Calculated properties

[r²SCAN] CaHf4N6 (Cmcm, no. 63): incompressibility = 196 GPa